First-principles data

Calculations on SrNbO3 (space group No. 221) (same cell size and shape as SrTiO3) with DFT (LDA) yield a mean nearest-neighbour (NN) spacing of 2.091 angstrom and an average distance from the Nb site to its 6 nearest neighbors of 1.931 angstrom.
Calculations on a sheet of ReMoO6 with DFT-PBE yield a mean nearest-neighbour (NN) spacing of 1.811 angstrom, a vertical height h between the lowest and highest atoms of 6.320 angstrom, an a-axis lattice constant of 3.758 angstrom, a b-axis length of 3.785 angstrom and an average distance from the Re site to its 5 nearest neighbors of 1.871 angstrom.
Calculations on MgTiGeO5 (space group No. 38) (biaxially strained by +2.4% in the (010) plane, cell otherwise fixed) with DFT-PBEsol yield a mean nearest-neighbour (NN) spacing of 1.907 angstrom, a shortest Mg–X distance (X in the first shell) of 2.001 angstrom and a maximum first-shell bond length around magnesium of 2.312 angstrom.
With DFT-PBEsol, we obtain for SiO2 (space group P6222) (+1.5% biaxial strain in the (10-10) plane, other dimensions held) a mean nearest-neighbour (NN) spacing of 1.628 angstrom, a shortest O–X distance (X in the first shell) of 1.627 angstrom and a maximum first-shell bond length around oxygen of 1.630 angstrom.
With DFT (r2SCAN), we obtain for Mg2Zn3O5 (space group Cm) (-1.5% biaxial strain in the (001) plane, other dimensions held) a mean nearest-neighbour (NN) spacing of 1.946 angstrom, a shortest Mg–X distance (X in the first shell) of 1.936 angstrom and a maximum first-shell bond length around magnesium of 1.947 angstrom.
Calculations on TmAg2B2C (space group I4/mmm) (on the lattice of TmNi2B2C) with DFT-PBE yield a mean nearest-neighbour (NN) spacing of 1.818 angstrom and an average distance from the Ag site to its 4 nearest neighbors of 2.151 angstrom.
Calculations on a 2D sheet of ordered Ta0.5Nb0.5OSe with DFT-PBE yield a mean nearest-neighbour (NN) spacing of 2.270 angstrom, a vertical height h between the lowest and highest atoms of 3.392 angstrom, an a-axis lattice constant of 3.235 angstrom, a b-axis length of 5.576 angstrom and an average distance from the O site to its 3 nearest neighbors of 2.101 angstrom.
Calculations on Mn3FeSi4 (space group R3) (+3% shear strain between [1-100] and [0001]) with DFT-PBEsol yield a mean nearest-neighbour (NN) spacing of 2.257 angstrom, a shortest Si–X distance (X in the first shell) of 2.243 angstrom and a maximum first-shell bond length around silicon of 2.796 angstrom.
Calculations on MoAs2 (space group No. 12) (under +5.4% shear between [001] and [010]) with DFT (r2SCAN) yield a mean nearest-neighbour (NN) spacing of 2.532 angstrom, a shortest As–X distance (X in the first shell) of 2.437 angstrom and a maximum first-shell bond length around arsenic of 2.976 angstrom.
With DFT-PBE, we obtain for LuYAl2O6 (space group No. 155) (biaxially strained by +2% in the (0001) plane, cell otherwise fixed) a mean nearest-neighbour (NN) spacing of 1.993 angstrom, a shortest Lu–X distance (X in the first shell) of 2.208 angstrom and a maximum first-shell bond length around lutetium of 2.208 angstrom.
With DFT-PBE, we obtain for Ni2Ge (space group No. 62) (under +6.75% shear between [010] and [001]) a mean nearest-neighbour (NN) spacing of 2.368 angstrom, a shortest Ge–X distance (X in the first shell) of 2.346 angstrom and a maximum first-shell bond length around germanium of 2.829 angstrom.
Calculations on Al4As3Sb (space group Cm) (on the lattice of Ga4As3Sb) with DFT-PBEsol yield a mean nearest-neighbour (NN) spacing of 2.476 angstrom and an average distance from the Al site to its 4 nearest neighbors of 2.503 angstrom.
With DFT-PBE, we obtain for ordered Cs0.5Rb0.5GeBr3 (space group No. 123) (same cell size and shape as CsRbSn2Br6) a mean nearest-neighbour (NN) spacing of 3.074 angstrom and an average distance from the Ge site to its 6 nearest neighbors of 2.946 angstrom.
With DFT-PBE, we obtain for SnGe13 (space group No. 8) (biaxially strained by -3% in the (010) plane, cell otherwise fixed) a mean nearest-neighbour (NN) spacing of 2.450 angstrom, a shortest Sn–X distance (X in the first shell) of 2.580 angstrom and a maximum first-shell bond length around tin of 2.597 angstrom.
With DFT-PBE, we obtain for MgSnAs2 (space group No. 46) (same cell size and shape as MgSnSb2) a mean nearest-neighbour (NN) spacing of 2.809 angstrom and an average distance from the As site to its first coordination shell of 3.250 angstrom.
Calculations on SrPtIn2 (space group No. 63) (under +3% shear between [001] and [100]) with DFT-PBE yield a mean nearest-neighbour (NN) spacing of 2.895 angstrom, a shortest In–X distance (X in the first shell) of 2.818 angstrom and a maximum first-shell bond length around indium of 3.660 angstrom.
With DFT-PBEsol, we obtain for LiZnPO4 (space group No. 82) (under uniaxial strain of +2% in the [001] direction, other dimensions fixed) a mean nearest-neighbour (NN) spacing of 1.678 angstrom, a shortest Li–X distance (X in the first shell) of 2.010 angstrom and a maximum first-shell bond length around lithium of 2.010 angstrom.
Calculations on a 2D sheet of TiSn2S6 (in-plane εxx = εyy = +1.5%) with DFT-PBEsol yield a mean nearest-neighbour (NN) spacing of 2.502 angstrom, a vertical height h between the lowest and highest atoms of 2.923 angstrom, a shortest Ti–X distance (X in the first shell) of 2.453 angstrom and a maximum first-shell bond length around titanium of 2.478 angstrom.
With DFT-PBE, we obtain for InGaAlAs3 (space group No. 156) (biaxially strained by -4.5% in the (0001) plane, cell otherwise fixed) a mean nearest-neighbour (NN) spacing of 2.457 angstrom, a shortest As–X distance (X in the first shell) of 2.435 angstrom and a maximum first-shell bond length around arsenic of 2.612 angstrom.
Calculations on MgCuPBr (space group No. 123) (same cell size and shape as MgCuAsBr) with DFT-PBE yield a mean nearest-neighbour (NN) spacing of 2.639 angstrom and an average distance from the P site to its 6 nearest neighbors of 2.721 angstrom.
With DFT-PBEsol, we obtain for Li4CoCuIn2 (space group No. 160) (biaxially strained by +1.5% in the (11-20) plane, cell otherwise fixed) a mean nearest-neighbour (NN) spacing of 2.653 angstrom, a shortest In–X distance (X in the first shell) of 2.631 angstrom and a maximum first-shell bond length around indium of 3.180 angstrom.
With DFT-PBE, we obtain for a 2D sheet of SnVS4 a mean nearest-neighbour (NN) spacing of 2.425 angstrom, a vertical height h between the lowest and highest atoms of 2.872 angstrom, an a-axis lattice constant of 3.470 angstrom, a b-axis length of 6.293 angstrom and an average distance from the Sn site to its 6 nearest neighbors of 2.583 angstrom.
Calculations on ordered In1.5Al0.5AuSb3 (space group No. 21) (same cell size and shape as In3Ga2AlSb6) with DFT (r2SCAN) yield a mean nearest-neighbour (NN) spacing of 2.712 angstrom and an average distance from the Au site to its 4 nearest neighbors of 2.674 angstrom.
With DFT-PBEsol, we obtain for a 2D sheet of Sb2SeTe2 (uniaxial Δa/a0 = -0.5%, with a the shortest lattice vector) a mean nearest-neighbour (NN) spacing of 2.933 angstrom, a vertical height h between the lowest and highest atoms of 7.238 angstrom, a shortest Sb–X distance (X in the first shell) of 2.799 angstrom, a maximum first-shell bond length around antimony of 3.130 angstrom and an in-plane transverse strain of 0.134 %.